Simulation summary

[DFT-r2SCAN] La3Pt4Zn7 in Immm, #71: formation enthalpy = -0.76 eV per atom
[DFT-r2SCAN] Y4As3Se in I4/mmm, #139: net magnetization = 0.00 μB/atom
[DFT-r2SCAN] Li2Sn2Se3 in C2/m, #12: V/N = 24.8 A^3/atom
[DFT-r2SCAN] La2Mo3O12 in C2/c, #15: depth of the electron polaron state below the conduction band minimum = 1.87 eV, energy gain on self-trapping of an excess electron = 0.85 eV